Relaxed structures from a DFT study of Sc on Si's site next to Ti on Si's site in SiC (P63mc); 4H polytype, on the Si site with 4 C at 1.88 to 1.89 Å

They can include metastable forms, forms that only their symmetry keeps from distorting, and reference structures, such as a clean host or a free molecule. Many lattices were held, and may come from another functional. Learned potentials proposed many of the starting structures, and made any amorphous part.

A supercell with the defect (80 C, 1 Sc, 78 Si and 1 Ti atoms, charge -1), relaxed in r2SCAN:
160
Lattice="-6.1558 10.6622 0 7.6948 -2.6655 -10.0772 -12.3116 -5.3311 0" pbc="T T T"
Si -6.156 -5.313 -10.075
Si 0.008 -0.001 -10.075
Si 4.612 2.65 -10.076
C -6.158 -5.325 -8.186
C -3.084 -5.33 -8.187
C -7.695 -2.669 -8.186
C -4.616 -2.662 -8.188
C -1.538 -2.664 -8.187
C 1.539 -2.666 -8.191
C 4.618 -2.664 -8.19
C -9.228 -0.001 -8.189
C -6.156 -0.003 -8.188
C -3.074 0.002 -8.188
C 0.004 0.002 -8.186
C 3.076 -0.003 -8.191
C -10.775 2.666 -8.188
C -7.697 2.667 -8.196
C -1.531 2.666 -8.185
C 1.542 2.666 -8.188
C -6.16 5.334 -8.195
C 0.004 5.331 -8.188
C -4.612 2.669 -8.094
C -3.076 5.331 -8.013
Si -4.621 -6.22 -7.559
Si -6.154 -3.551 -7.554
Si -3.079 -3.551 -7.558
Si 0.003 -3.556 -7.561
Si -7.695 -0.89 -7.558
Si -4.613 -0.887 -7.557
Si -1.536 -0.888 -7.558
Si 1.537 -0.894 -7.559
Si 4.615 -0.892 -7.561
Si -9.234 1.778 -7.562
Si -6.157 1.777 -7.552
Si 0.002 1.778 -7.553
Si 3.075 1.773 -7.561
Si -7.692 4.445 -7.565
Si 1.54 4.445 -7.558
Si -0.004 7.106 -7.559
Si -3.07 1.782 -7.548
Si -1.542 4.447 -7.534
Si -4.613 4.453 -7.524
Si -3.078 7.103 -7.538
C -7.7 -6.219 -5.668
C -9.24 -3.557 -5.67
C -6.154 -3.55 -5.658
C -3.08 -3.551 -5.662
C -10.769 -0.888 -5.661
C -7.696 -0.887 -5.669
C -4.616 -0.886 -5.661
C -1.539 -0.889 -5.665
C 1.532 -0.89 -5.665
C -12.314 1.777 -5.661
C -9.234 1.777 -5.667
C -6.164 1.774 -5.66
C -3.069 1.78 -5.654
C 0.001 1.775 -5.658
C -10.777 4.443 -5.665
C -7.693 4.44 -5.673
C -6.152 7.105 -5.666
C -4.634 4.443 -5.627
C -1.522 4.435 -5.635
C -3.079 7.127 -5.641
Si -7.703 -2.664 -5.053
Si -9.228 5.328 -5.053
Si -6.165 -5.333 -5.045
Si -4.616 -2.66 -5.02
Si -1.532 -2.669 -5.046
Si -12.307 0 -5.029
Si -9.231 0.001 -5.039
Si -6.157 0.005 -5.044
Si -3.075 0.007 -5.041
Si -0.003 -0.001 -5.037
Si 3.07 -0.004 -5.046
Si -10.771 2.665 -5.044
Si -7.695 2.667 -5.04
Si -4.62 2.665 -5.037
Si -1.533 2.666 -5.026
Si 1.538 2.665 -5.038
Si -6.159 5.331 -5.029
Si -3.078 5.333 -5.045
Si -4.617 7.999 -5.032
Si -1.542 7.999 -5.037
C -9.248 -5.336 -3.163
C -10.78 -2.665 -3.15
C -7.714 -2.662 -3.183
C -9.232 0.003 -3.151
C -6.157 0.012 -3.17
C -3.076 0.013 -3.167
C -13.854 2.659 -3.156
C -10.763 2.664 -3.159
C -7.692 2.667 -3.155
C -12.331 5.322 -3.156
C -9.217 5.321 -3.18
C -7.681 7.989 -3.168
C -4.618 -2.66 -3.115
C -12.306 0.005 -3.141
C -0.006 -0.003 -3.148
C -4.617 2.661 -3.147
C -1.538 2.667 -3.141
C -6.157 5.331 -3.143
C -3.077 5.328 -3.149
C -4.616 7.995 -3.146
Si -10.761 6.183 -2.551
Si -10.781 -4.444 -2.519
Si -7.723 -4.426 -2.543
Si -12.315 -1.774 -2.514
Si -9.243 -1.774 -2.517
Si -6.2 -1.754 -2.53
Si -3.035 -1.754 -2.524
Si -13.853 0.884 -2.517
Si -10.767 0.89 -2.513
Si -7.692 0.893 -2.517
Si -4.617 0.884 -2.523
Si -1.541 0.893 -2.512
Si -12.31 3.528 -2.531
Si -15.387 3.552 -2.522
Si -9.225 3.553 -2.52
Si -6.153 3.553 -2.519
Si -3.08 3.552 -2.518
Si -7.693 6.22 -2.52
Si -4.613 6.217 -2.518
Si -6.151 8.881 -2.513
C -6.361 -1.665 -0.71
C -2.868 -1.659 -0.704
C -12.314 3.394 -0.673
C -10.693 6.011 -0.743
C -13.971 6.296 -0.687
C -10.797 -4.44 -0.624
C -12.324 -1.764 -0.621
C -9.293 -1.76 -0.623
C -13.866 0.862 -0.621
C -10.764 0.878 -0.62
C -7.707 0.917 -0.622
C -4.617 0.88 -0.628
C -1.524 0.929 -0.619
C -9.206 3.527 -0.625
C -3.086 3.548 -0.622
C -15.374 3.554 -0.627
C -6.149 3.554 -0.623
C -7.672 6.219 -0.624
C -4.606 6.218 -0.622
C -6.108 8.883 -0.62
Sc -10.77 8.002 -0.078
Si -10.799 -2.66 -0.001
Si -7.748 -2.628 -0.02
Si -12.31 0.004 -0.001
Si -9.236 0.003 0
Si -6.183 0.012 -0.013
Si -3.048 0.018 -0.011
Si -0.008 0.001 -0.001
Si -13.857 2.632 -0.002
Si -10.754 2.648 -0.004
Si -16.906 2.665 -0.001
Si -4.618 2.656 -0.003
Si -15.412 5.339 -0.01
Ti -12.339 5.295 -0.048
Si -9.199 5.296 -0.003
Si -6.144 5.331 -0.001
Si -7.657 8.012 -0.009
